Calculated properties

BEEF-vdW run on Ir2CoAl, slab model of the (11-20) surface, about 8 Å thick, with silver in place of the outermost aluminum finished: work function = 4.91 eV
vdW-DF-cx run on Hf2MoPd(110) surface (P4/mmm), 9.3 Å thick film finished: work function = 3.92 eV
BEEF-vdW run on Hf3Ru2Pd(110) surface (P4/mmm), 9.0 Å thick film finished: work function = 4.34 eV
r²SCAN+SOC run on Pt3CuAl6 (P3m1), (11-20) surface, 4.2 Å film finished: work function = 4.73 eV
r2SCAN run on Pd2AsTe (P21/c), (100) surface, 8.1 Å film finished: work function = 4.77 eV
rVV10 run on NbMoSe3Te (Pmn21), two-dimensional (2D) nanosheet, layer count 1 (remark: doubtful) finished: work function = 5.52 eV
MGGAC run on Pd3Ag2Sn(010) surface (Cmmm), 12.3 Å thick film finished: work function = 4.39 eV
HISS run on Sc3HfSn2C2 (P3m1), (11-20) surface, 6.7 Å film finished: work function = 2.94 eV